## clean TiN(100), full inhibitor layer of acetone (bound by acetone → C3H5O* + ½ H2), 1.78 nm² cell, 3.4 molecules per nm²
r²SCAN+rVV10 results
mean length of the C-Ti bonds to the surface: 2.54 Å
mean length of the O-Ti bonds to the surface: 1.97 Å
mean Bader charge of a molecule's largest adsorbed fragment: -0.64 e
change in the cell's dipole moment from the uninhibited surface (positive if its positive end points outward): -0.52 e Å